Relaxed structures from a DFT study of the etch step *AuBr + *Br → AuBr2(g) (the Au is an adatom, and takes Br from the terrace) on Au(111) with 3.4 Br per nm² on its terrace

They can include metastable forms and reference structures, such as a clean host or a free molecule. Learned potentials proposed many of the starting structures, and made any amorphous part.

A molecule (AuBr2, net moment 1 μB), relaxed in r2SCAN+rVV10:
3
AuBr2
Au 0.001 -0.001 0.003
Br 2.141 0.919 0.039
Br -2.141 -0.918 -0.042
